First-principles data

Compound	Symmetry	Method	Result
BeB2H8	C2/c, monoclinic	r2SCAN+rVV10	field gradient Vzz (Be) -0.25 ×10²¹ V/m²; field gradient's asymmetry (Be) 0.50; quadrupole coupling size (Be) 0.316 MHz; highest NQR line (Be) 0.165 MHz; field gradient Vzz (B) -1.00 ×10²¹ V/m²; field gradient's asymmetry (B) 0.78
SnInPd2	Imma, orthorhombic	r²SCAN	mean Bader charge (Pd) -0.54 e; mean Bader charge (In) 0.58 e; mean Bader charge (Sn) 0.51 e